Bi2 Mg1 Sr2 (Cmc2$_1$), temperature: 600, bands: hse06, carriers: holes, doping: 19 / phonons at Γ and the response to a field (r2SCAN+rVV10) / relative permittivity ε$_r$ (static, AMSET input) 15.9 / effective energy of the polar optical phonons 17 meV
Se3 Sn2 (Pnma), temperature: 600, bands: hse06, carriers: electrons, doping: 19 / phonons at Γ and the response to a field (r2SCAN+rVV10) / relative permittivity ε$_r$ (static, AMSET input) 21.9 / effective energy of the polar optical phonons 18 meV